Q: What does N12 give for Pb$_2$CdS$_2$Se in P3m1?
A: The formation energy is -0.42 eV per atom.

Q: What does PBEsol give for ordered Mg$_{0.5}$Hg$_{0.5}$S in R$\bar{3}$m?
A: The formation energy is -0.75 eV per atom.

Task: estimate the LDA result for Mg3ZnSe2Te2 in Amm2 (remark: doubtful: it includes the strain energy of another functional's geometry).
Answer: formation energy -0.87 eV per atom

Task: estimate the r2SCAN result for CdHgZn$_2$S$_4$ in Cm.
Answer: formation energy -0.74 eV per atom

Q: What does MACE-MPA-0 (machine-learned potential) give for Ti$_2$As in P4/nmm?
A: The formation energy is -0.86 eV per atom.

Q: What does optB86b-vdW give for Sn$_4$SSe$_2$Te in Pmm2?
A: The formation energy is -0.44 eV per atom.

Q: What does PBEsol give for LiLuSTe in P3m1?
A: The formation energy is -1.50 eV per atom.

Q: What does HSE06 give for TiNb$_6$In in Pm$\bar{3}$ (remark: doubtful: it includes the strain energy of another functional's geometry)?
A: The formation energy is -0.05 eV per atom.

Task: estimate the PBEsol result for Y2LaSi6 in P6/mmm.
Answer: formation energy -0.64 eV per atom

Q: What does PET-OMat-S (machine-learned potential) give for ScCo$_2$Hf in Fm$\bar{3}$m?
A: The formation energy is -0.40 eV per atom.

Task: estimate the MS1 result for Au$_2$AgAl in P4/mmm.
Answer: formation energy -0.35 eV per atom

Task: estimate the MACE-MPA-0 (machine-learned potential) result for W$_8$Al$_3$B in P422.
Answer: formation energy 0.04 eV per atom

Q: What does PBEsol give for CsPdO$_6$Cl in P312?
A: The formation energy is -0.28 eV per atom.

Task: estimate the r2SCAN result for Sn$_2$Pb$_3$S$_3$Se$_2$ in R$\bar{3}$m.
Answer: formation energy -0.57 eV per atom

Q: What does mBEEF give for Ca$_2$SnGeP$_4$ in I$\bar{4}$?
A: The formation energy is -0.57 eV per atom.

Task: estimate the PBEsol result for YGe$_2$ in I4/mmm.
Answer: formation energy -0.46 eV per atom